CaCl2 [Fm-3m, No. 225], (110) facet, d_slab = 9.4 Å / HSE06@PBE / ionization energy 7.27 eV
AlIn3PAs3 [Pm, No. 6] / PET-OMAD-S (machine-learned potential) / formation energy -0.26 eV per atom
zinc-blende AlP [F-43m, No. 216], (110) facet, d_slab = 5.8 Å / r²SCAN / electron affinity 5.07 eV
PdTeSe [C2/m], (010) surface, 5.9 Å film / GGA-PBE / surface energy 0.53 J/m²
HfVN2 [Pmmn, No. 59], (001) facet, d_slab = 5.1 Å / r²SCAN / surface energy 2.54 J/m²
Cu2InAlO4 [C2/m, No. 12], (010) facet, d_slab = 4.6 Å / GGA-PBEsol / electron affinity 4.27 eV
VSi2, film, in (001) orientation,, thickness of about 10 Å, with substitution of the outermost V by Nb / RPBE / work function 3.40 eV
In4TeSe2S [P3m1, No. 156], S-site N, 1 in every 4 substituted / PBE+D3(BJ) / substitution energy 3.00 eV